the aqueous conversion of [Hf(HO2)2(OH)2(H2O)2] (distorted pentagonal bipyramidal, singlet, ligand bound by 2 O and 1 OH, protonated at O and coordinated O) to [Hf(HO2)(O2)(OH)(H2O)2] (pentagonal bipyramidal, singlet, ligand bound by 3 O and 1 OH, protonated at coordinated O) (balanced by liquid water; ligand, in any protonation state: peroxide) was studied in PBE0-D3(BJ)/SMD//B3LYP-D4 with no outer waters (remark: not checked against measurements), where its standard Gibbs energy change (ΔG°, 25 °C) equals -13.0 kJ mol⁻¹.
the aqueous conversion of [Ce(H3SiO4)(H2O)7]²⁺ (dodecahedral, doublet, ligand bound by 1 O, protonated at O ×3) to [Ce(H3SiO4)(H2O)6]²⁺ (capped trigonal prismatic, doublet, ligand bound by 1 O, protonated at O ×3) (balanced by liquid water; ligand, in any protonation state: silicate) was studied in r2SCAN-D4/SMD//B3LYP-D4 with no outer waters (remark: not checked against measurements; Ce's f orbital was held fixed, which can move it by several kJ/mol), where its standard Gibbs energy change (ΔG°, 25 °C) equals 10.3 kJ mol⁻¹.
the aqueous conversion of [Co(C4H3O6)(H2O)3]⁻ (octahedral, quartet, ligand bound by 1 alcohol O, 1 alcohol OH and 1 carboxyl O, protonated at coordinated alcohol O) to [Co(C4H3O6)(H2O)4]⁻ (octahedral, quartet, ligand bound by 1 alcohol O and 1 alcohol OH, protonated at coordinated alcohol O) (balanced by liquid water; ligand, in any protonation state: L-tartrate) was studied in r2SCAN-D4/SMD//B3LYP-D4 with no outer waters (remark: not checked against measurements), where its standard Gibbs energy change (ΔG°, 25 °C) equals 11.0 kJ mol⁻¹.
Within LC-ωPBE-D3(BJ)/SMD//B3LYP-D4 with no outer waters, the aqueous conversion of [Fe(C2H8N2)(H2O)4]²⁺ (octahedral, quintet, ligand bound by 2 amine N) to [Fe(C2H8N2)(H2O)3]²⁺ (trigonal bipyramidal, quintet, ligand bound by 2 amine N) (balanced by liquid water; ligand, in any protonation state: ethylenediamine) (remark: not checked against measurements) is found to have a standard Gibbs energy change (ΔG°, 25 °C) of 11.1 kJ mol⁻¹.
Within ωB97M-V/SMD//B3LYP-D4 with 12 explicit outer waters and a learned potential's vibrations, the aqueous conversion of [Sr(C2H6O7P2)(H2O)5] (dodecahedral, singlet, ligand bound by 1 alcohol OH and 2 phosphoryl O, protonated at coordinated alcohol O and phosphoryl O ×2) to [Sr(C2H6O7P2)(H2O)6] (capped square antiprismatic, singlet, ligand bound by 1 alcohol OH, 1 phosphoryl O and 1 phosphoryl OH, protonated at coordinated alcohol O, coordinated phosphoryl O and phosphoryl O) (balanced by liquid water; ligand, in any protonation state: 1-hydroxyethane-1,1-diphosphonate) (remark: not checked against measurements; unsure by about 10 kJ/mol) is found to have a standard Gibbs energy change (ΔG°, 25 °C) of 32.0 kJ mol⁻¹.
Within LC-ωPBE-D3(BJ)/SMD//B3LYP-D4 with no outer waters, the aqueous conversion of [Cd(C4H4O6)(H2O)5] (capped trigonal prismatic, singlet, ligand bound by 1 alcohol OH and 1 carboxyl O, protonated at alcohol O and coordinated alcohol O) to [Cd(C4H4O6)(H2O)3] (octahedral, singlet, ligand bound by 1 alcohol OH and 2 carboxyl O, protonated at alcohol O and coordinated alcohol O) (balanced by liquid water; ligand, in any protonation state: L-tartrate) (remark: not checked against measurements) is found to have a standard Gibbs energy change (ΔG°, 25 °C) of -24.0 kJ mol⁻¹.
the aqueous conversion of [Bi(C6H5O7)(H2O)4] (distorted capped trigonal prismatic, singlet, ligand bound by 1 alcohol O and 2 carboxyl O, protonated at carboxyl O) to [Bi(C6H5O7)(H2O)2] (square pyramidal, singlet, ligand bound by 1 alcohol O and 2 carboxyl O, protonated at carboxyl O) (balanced by liquid water; ligand, in any protonation state: citrate) was studied in LC-ωPBE-D3(BJ)/SMD//B3LYP-D4 with no outer waters (remark: not checked against measurements), where its standard Gibbs energy change (ΔG°, 25 °C) equals -12.7 kJ mol⁻¹.
the aqueous conversion of [La(HO2)2(H2O)5]⁺ (tricapped trigonal prismatic, singlet, ligand bound by 2 O and 2 OH, protonated at coordinated O ×2) to [La(HO2)2(H2O)5]⁺ (square antiprismatic, singlet, ligand bound by 2 O and 1 OH, protonated at O and coordinated O) (ligand, in any protonation state: peroxide) was studied in ωB97M-V/SMD//B3LYP-D4 with 12 explicit outer waters and a learned potential's vibrations (remark: not checked against measurements; unsure by about 10 kJ/mol), where its standard Gibbs energy change (ΔG°, 25 °C) equals 13.0 kJ mol⁻¹.
the aqueous conversion of [Ga(C3H4N2)(OH)(H2O)4]²⁺ (octahedral, singlet, ligand bound by 1 ring N, protonated at ring N) to [Ga(C3H4N2)(OH)(H2O)3]²⁺ (trigonal bipyramidal, singlet, ligand bound by 1 ring N, protonated at ring N) (balanced by liquid water; ligand, in any protonation state: imidazole) was studied in LC-ωPBE-D3(BJ)/SMD//B3LYP-D4 with no outer waters (remark: not checked against measurements), where its standard Gibbs energy change (ΔG°, 25 °C) equals 5.7 kJ mol⁻¹.
the aqueous conversion of [CeBr(H2O)8]²⁺ (tricapped trigonal prismatic, doublet) to [CeBr(H2O)6]²⁺ (pentagonal bipyramidal, doublet) (balanced by liquid water) was studied in LC-ωPBE-D3(BJ)/SMD//B3LYP-D4 with no outer waters (remark: not checked against measurements), where its standard Gibbs energy change (ΔG°, 25 °C) equals 8.4 kJ mol⁻¹.
the aqueous conversion of [MoO2(H3SiO4)(OH)(H2O)2] (octahedral, singlet, ligand bound by 1 O, protonated at O ×3) to [MoO2(H3SiO4)(OH)(H2O)] (trigonal bipyramidal, singlet, ligand bound by 1 O, protonated at O ×3) (balanced by liquid water; ligand, in any protonation state: silicate) was studied in ωB97M-V/SMD//B3LYP-D4 with 12 explicit outer waters and a learned potential's vibrations (remark: not checked against measurements; unsure by about 10 kJ/mol), where its standard Gibbs energy change (ΔG°, 25 °C) equals 25.0 kJ mol⁻¹.
the aqueous conversion of [Pb(C3H2O4)(H2O)3] (distorted seesaw, singlet, ligand bound by 1 carboxyl O) to [Pb(C3H2O4)(H2O)] (trigonal pyramidal, singlet, ligand bound by 2 carboxyl O) (balanced by liquid water; ligand, in any protonation state: malonate) was studied in ωB97M-V/SMD//B3LYP-D4 with no outer waters (remark: not checked against measurements), where its standard Gibbs energy change (ΔG°, 25 °C) equals -13.7 kJ mol⁻¹.